First-principles data

Compound & Symmetry & Theory & ΔE_f [eV/atom] \\
\hline
Mn₂Fe₃NiSi₂ & P4₂/nnm & r2SCAN & -0.24 \\
Zn₃V₅O₁₅ & P1̄ & r2SCAN+U & -2.17 \\
YCu₃I₆ & Pmn2₁ & r2SCAN+rVV10 & -0.74 \\
Pd7Sc2Nb12Mo8Se8S32 & R3m & r2SCAN & -1.06 \\